- tetragonal Pd$_{15}$MnTi$_4$ (P4/mmm): r²SCAN average volume per atom 14.8 A^3/atom
- cubic BiCaBa$_2$O$_6$ (Fm$\bar{3}$m): r²SCAN average volume per atom 16.2 A^3/atom
- monoclinic SrRb$_2$Cl$_6$ (C2/m): r2SCAN+rVV10 average volume per atom 31.1 A^3/atom
- orthorhombic Au$_3$Pd$_3$Mn$_2$ (Immm): r²SCAN average volume per atom 16.0 A^3/atom
- monoclinic Pa$_2$MnSe$_6$ (P2$_1$/c): r²SCAN average volume per atom 23.9 A^3/atom
- orthorhombic Pt$_3$Ba$_2$Si$_5$ (Ibam): r²SCAN average volume per atom 19.6 A^3/atom
- orthorhombic Sn$_2$Ca$_5$Te$_2$ (Cmce): r2SCAN+rVV10 average volume per atom 30.3 A^3/atom
- orthorhombic In$_5$ZnCa$_6$ (Cmmm): r²SCAN average volume per atom 27.7 A^3/atom
- cubic InPdGe (F$\bar{4}$3m): r²SCAN average volume per atom 19.9 A^3/atom
- PuOsB2 (Pnma): r²SCAN average volume per atom 12.5 A^3/atom
- Nb$_2$V$_2$GeSi (P4mm): r²SCAN average volume per atom 15.0 A^3/atom
- tetragonal NpCaNa$_2$F$_8$ (I$\bar{4}$m2): r²SCAN average volume per atom 13.4 A^3/atom
- Sc2PtZn (P4/mmm): r²SCAN average volume per atom 17.9 A^3/atom
- trigonal NdPrGeI$_2$ (P3m1): r2SCAN+rVV10 average volume per atom 35.7 A^3/atom
- cubic Cs$_2$InCmI$_6$ (Fm$\bar{3}$m): r2SCAN+rVV10 average volume per atom 50.0 A^3/atom
- rhombohedral Co$_3$Fe$_5$ (R$\bar{3}$m): r²SCAN average volume per atom 11.4 A^3/atom
- monoclinic La$_4$P$_2$SeBr (P2/m): r2SCAN+rVV10 average volume per atom 28.1 A^3/atom
- monoclinic Ca$_5$SrO$_6$ (C2/m): r²SCAN average volume per atom 14.3 A^3/atom
- monoclinic Zn$_2$SrCs$_2$Se$_4$ (C2/m): r2SCAN+rVV10 average volume per atom 30.6 A^3/atom
- rhombohedral Hg$_2$PbTeO$_6$ (R$\bar{3}$): r²SCAN average volume per atom 14.5 A^3/atom
- Pt4Cu3Si (I4/mmm): r²SCAN average volume per atom 13.4 A^3/atom
- TlPb2NpCl8 (Pmmm): r2SCAN+rVV10 average volume per atom 28.5 A^3/atom
- Ti6NiPd5 (C2/m): r²SCAN average volume per atom 15.1 A^3/atom
- orthorhombic Ga$_4$Cu$_4$Zr$_3$ (Immm): r²SCAN average volume per atom 15.8 A^3/atom